Computed values

crystal	space group	system	method	remark	result
cubic AlP	-	(001) in-plane biaxial strain of +0.8%	PBE	-	hole mass (harmonic mean over directions) 0.408 m_e; energy relative to the unstrained cell 1.008 meV/atom; mean in-plane stress, positive in tension 0.991 GPa
AlGa6P2As5	R3m	ε_[0001] = -2%, uniaxial	LDA	-	hole mass (harmonic mean over directions) 0.135 m_e
SnSi4C5	P3m1	-	GFN1-xTB (tight binding)	-	hole mass (harmonic mean over directions) 1.138 m_e; shear modulus (Hill average) 121.4 GPa; Young's modulus (Hill average) 302.7 GPa; elastic constant C11 398.5 GPa; elastic constant C12 123.9 GPa
CaCl2	R-3m	-	LDA+SOC	doubtful	hole mass (harmonic mean over directions) 1.089 m_e
GaAl4P5	Imm2	+1% uniaxial strain along [010]	LAK	-	hole mass (harmonic mean over directions) 0.362 m_e
SnKCsCl6	P4/nmm	-	LDA	doubtful	hole mass (harmonic mean over directions) 1.573 m_e
HfZn4SiO8	I-4	-	PBE	doubtful	hole mass (harmonic mean over directions) 3.579 m_e
Al2GaP3	C222	(010) in-plane biaxial strain of -3%	PBEsol	-	hole mass (harmonic mean over directions) 0.295 m_e; energy relative to the unstrained cell 16.11 meV/atom; mean in-plane stress, positive in tension -4.306 GPa
GaAl3N4	Pm	+3.6% shear strain between [100] and [010]	r2SCAN	-	hole mass (harmonic mean over directions) 0.759 m_e; energy relative to the unstrained cell 4.922 meV/atom; shear stress 4.103 GPa
CSiO4	C2221	-	PBE+D3(BJ)	-	hole mass (harmonic mean over directions) 2.012 m_e
Al2Ga3InP6	P-4m2	-	LDA	-	hole mass (harmonic mean over directions) 0.248 m_e
CdPb5Se6	C2/m	-	LAK	-	hole mass (harmonic mean over directions) 0.380 m_e